First-principles data

[r2SCAN+rVV10] MgO(100) (clean surface), Mo atom (bonded to 6 C) of intact adsorbed Mo(CO)6, coverage = 0.71/nm2 (remark: a bond of the surface opens): shortest bond length Mo-C = 2.00 Å, longest bond length Mo-C = 2.29 Å, height above the adsorbate-free surface's top heavy atom = 3.3 Å